Compound	Space group	Functional	Largest spin moment on one atom [μB]
CrI2O7	Cmcm, No. 63	PBE+U	2.410